Simulation summary

| Crystal | Space group | Method | Calculated optical absorption onset relative to Eg [eV] | E_onset (direct absorption, α = 10/μm) [eV] | Direct-transition absorption coefficient α(589 nm) [per μm] | Photovoltaic efficiency limit of a 0.5 μm film from direct optical transitions [%] |
|---|---|---|---|---|---|---|
| Ag3HfF9 | No. 9 | r2SCAN shifted to the HSE06 gap | 0.01 | 1.25 | 21 | 32.8 |
| Sr5Bi3F | No. 140 | r2SCAN+rVV10 shifted to the HSE06 gap | 0.26 | 1.72 | 21 | 13.5 |